Simulation summary

Compound  Space group  System  Method  Remark  Result
dissociation of adsorbed CH3C(N)N into adsorbed CH3CN and N on the Al/Co-terminated CoAl(110) surface  -  -  optB88-vdW//rev-vdW-DF2  the same calculation in rev-vdW-DF2 missed its lab check  forward activation barrier from the adsorbed reactant 1.23 eV
Ag single atom on free-standing 1H-phase MoS2 monolayer with one Re dopant occupying one Mo site  -  at the site where it adsorbs  r2SCAN+rVV10  -  QTAIM charge of Ag 0.29 e; Hirshfeld spin population of Ag, N↑ − N↓ 0.13 μ_B; net spin magnetization 0 μ_B; minimum Ag–S distance 2.69 Å
polar orthorhombic (Pca21) Hf0.5Zr0.5O2 with Ge on 3.12% of the cation sites and uncompensated vacancies on 1.56% of the O sites  -  stress-free, one quasi-random Zr16Hf15GeO63 cell, uniform polarization reversal with the polar and spacer layers swapping roles  LDA  not checked against measurements  energy difference between the reversed and initial states at fixed dopant positions 18.7 meV per formula unit; c-axis spontaneous polarization, half the polarization change on switching 52.2 μC/cm2
2H-WS2  -  Cd replacing W  r2SCAN+rVV10 with HSE06 band edges  -  maximum stable charge state, q_max 0.00 e; lower limit of the stable charge states -2 e
the aqueous cleavage of the Si-O bond of Si(OSi(OH)3)(OH)2-OSi(OH)3 (a cluster model of SiO2) by HF2⁻  -  3 further explicit waters, etchant at 1 mol/L, associative path  ωB97M-V/SMD//B3LYP-D4  this method missed its lab check  ΔG of the reactant complex vs. separated reactants (25 °C) -13.3 kJ/mol; G_rel of the Si–F bond-forming, H-transfer transition state TS1 (25 °C, zero at separated reactants) 29.3 kJ/mol; free energy of intermediate 1 (adduct) at 25 °C with respect to the separated reactants 18.6 kJ/mol; relative Gibbs energy of the adduct INT2 (25 °C, separated reactants as zero) 20.7 kJ/mol; ΔG(TS3, Si–O cleavage) vs. separated reactants at 25 °C 25.4 kJ/mol; G(product complex) − G(separated reactants) at 25 °C -7.8 kJ/mol
wurtzite Al0.75Sc0.25N with Hf on 6.25% of the cation sites and compensating vacancies on 2.08% of the cation sites  -  stress-free, one quasi-random Al32Sc12Hf3N48 cell, single domain  PBEsol  the same calculation in r2SCAN+rVV10 missed its lab check  piezoelectric coefficient d33 28.0 pm/V; piezoelectric coefficient d31 -9.7 pm/V; piezoelectric coefficient d15 -2.2 pm/V; effective d33,f of a film clamped by its substrate, along c 15.23 pm/V
pair of neutral Ar and Bi atoms in vacuum  -  lowest electronic state found, classical scattering, repulsive part of the potential, vs. center-of-mass energy  scalar-relativistic ωB97M-V  not checked against measurements  diffusion cross-section Q⁽¹⁾ at E = 100 eV 5.08 Å²; diffusion cross-section Q⁽¹⁾ at E = 300 eV 3.04 Å²; diffusion cross-section Q⁽¹⁾ at E = 1000 eV 1.59 Å²; diffusion cross-section Q⁽¹⁾ at E = 3000 eV 0.811 Å²
reaction Sc(CH3NC(CH3)NCH2)(Me-amd)* → Sc(Me-amd)* + CH3NC(CH3)NCH2* on Al/Sc-terminated Al3Sc(111)  -  Me-amd: N,N'-dimethylacetamidinate  RPBE//rev-vdW-DF2  this method puts whole depositions too far uphill  surface reaction energy ΔE, each adsorbate in its own cell 0.59 eV
MgO  -  Al replacing Mg, chemical potentials referenced to the elemental phases  rev-vdW-DF2 with HSE06 band edges  not checked against measurements  defect formation energy E^f for a mid-gap Fermi level -0.42 eV; preferred defect charge q with the electron chemical potential at mid-gap 1 e
the reaction CNC(CH3)NC* → CH3CNC* + CN* on Ru(0001)  -  -  r2SCAN+rVV10//rev-vdW-DF2  the same calculation in rev-vdW-DF2 missed its lab check  forward activation barrier from the adsorbed reactant 1.28 eV
amorphous In-Zn oxide (In:Zn = 5:1)  -  In atom (bonded to 5 O; 3.40 Å from the defect) at interstitial H (charge -1; as H on metal; nearest metals In at 1.9 Å, In at 2.3 Å, Zn at 2.6 Å, Zn at 2.9 Å and In at 3.2 Å)  r2SCAN  such values missed their lab check, which had only other elements; a learned potential made the glass; usually not the lowest form at this charge  indium-115 quadrupolar coupling C_Q -201 MHz; asymmetry parameter η of the electric field gradient tensor 0.86
[Zr(C3H6NO2)(OH)3(H2O)](aq)  -  distorted octahedral, singlet, ligand bound by 1 amine N and 1 carboxyl O; ligand, in any protonation state: L-alaninate  ωB97M-V/SMD//B3LYP-D4 with no outer waters  -  Zr IAO atomic charge 1.70 e; intrinsic atomic orbital charge on the L-alaninate ligand -0.48 e; average IAO charge per hydroxide ligand -0.46 e; net IAO charge on the coordinated water molecule 0.16 e; max q_IAO(H) 0.436 e
CoSi2  No. 225  free-standing 0.75 nm thick (110) film, 4 atomic planes, ordered array of 5 H adatoms per nm² on the upper surface  RPBE on rescaled r2SCAN geometries  -  density of states at the Fermi energy per conductor atom 0.607 states/(eV atom)
[VF4(H2O)2]⁻(aq)  -  octahedral, S = 1  B3LYP-D4/C-PCM with no outer waters  -  bond distance d(O–H) for the H with the most positive atomic charge 0.971 Å; zero-point vibrational energy (ZPVE) 145.9 kJ/mol; number of atoms coordinated to V 6
amorphous multicomponent oxide with In, Ga and Zn cations in a mole ratio of 3:2:1  -  O atom (neighbours Zn at 1.99 Å (which has 4 O), In at 2.16 Å (5 O), In at 2.17 Å (6 O), In at 2.46 Å (3 O); 2.4 Å from the defect) at an O vacancy (charge 0; the missing O was bonded to 3 In and 1 Ga; nearest metals In at 1.4 Å, Ga at 2.1 Å, In at 2.3 Å, In at 2.6 Å and Zn at 3.3 Å)  HSE06 on r2SCAN geometries  such values missed their lab check; a learned potential made the glass; it may ionize in a larger cell; the sign means little, as η is near 1  ¹⁷O C_Q 2.47 MHz; asymmetry parameter η of the electric field gradient tensor 0.91
t-phase ZrO2 (P42/nmc) with 6.25% Cr (cation-site basis) and 1.56% compensating O vacancies (O-site basis)  -  0 GPa, Zr30Cr2O63 quasirandom supercell, single configuration  PBEsol  not checked against measurements  average high-frequency dielectric constant ε∞ 5.62